Calculated properties

MnAl (Pm-3m) / SevenNet-l3i5 (machine-learned potential) (remark: without LO-TO splitting) / highest-frequency Γ mode without LO–TO splitting 305 cm⁻¹